First-principles data

| Formula | Space group | Method | Elastic-constant Debye temperature TD [K] |
|---|---|---|---|
| rhombohedral ordered ScTe0.5Se0.5 | R-3m, rhombohedral | PET-OMat-S (machine-learned potential) | 290.6 |